{"formula": "α-cristobalite SiO2(101) slab bearing 4.9 single silanols (≡Si-OH) per square nanometer of surface", "case": "band of the antisymmetric Hf-Cl stretch of Cl bonded to Hf (mixed with the torsion of OH bonded to Si; one mode per cell) at the reacting site before the step O-HfCl3* + N2H4 → O-HfCl2(NHNH2)* + HCl (earlier: HfCl4 binds at O-H and loses Cl as HCl), computational cell 1.6 nm² in area", "xc": "r2SCAN+rVV10", "remark": "such values missed their lab check in r2SCAN+rVV10; less sure, as it couples to atoms that were held", "harmonic frequency ω [1/cm]": 349}
{"formula": "adsorbate-free Si(100) with tilted dimers in a p(2×2) arrangement", "case": "band of the symmetric Si-C stretch of CH3 bonded to Si (one mode per cell) at the reacting site after the step SiMe3Cl → SiMe3* + Cl*, computational cell 1.2 nm² in area", "xc": "r2SCAN+rVV10", "remark": "the product may have lower forms", "harmonic frequency ω [1/cm]": 620, "harmonic frequency with H replaced by D [1/cm]": 555}
{"formula": "β-Si3N4(0001) with 6.0 NH2/nm² and 6.0 NH/nm²", "case": "band of the scissor of NH2 bonded to Si (6 modes per cell) at the reacting site after the step N-MoF5* + N2H4 → N-MoF4(NHNH2)* + HF (earlier: MoF6 binds at N-H and loses F as HF; one surface proton had also moved), computational cell 1.5 nm² in area", "xc": "PBEsol", "remark": "such values missed their lab check in r2SCAN+rVV10; the product may have lower forms", "intensity-weighted harmonic frequency ΣI_iω_i/ΣI_i [1/cm]": 1500}